ordered K<sub>0.5</sub>Na<sub>0.5</sub>AlTe<sub>2</sub> (I422, tetragonal), uniaxial strain ε = -3% along [001]
functional: r2SCAN
volume: 31 Å³/atom